TaNiCo₄ (F4̄3m), using the TaIrCo₄ cell parameters by DFT (r2SCAN) → density of states within about 0.2 eV of the Fermi level 1.149 states/eV per atom, spin polarisation near the Fermi level -59.82 %, largest spin moment on one atom 1.812 μB
MoRu₃Ge₄ (R3) by DFT (r2SCAN) → density of states within about 0.2 eV of the Fermi level 0.670 states/eV per atom
RuTi₃Al₄ (P4/mmm), using the RuCu₃Al₄ cell parameters by DFT (LDA) → density of states within about 0.2 eV of the Fermi level 0.816 states/eV per atom
MoPt3Si2 (P4/mmm) by DFT (LDA) → density of states within about 0.2 eV of the Fermi level 0.608 states/eV per atom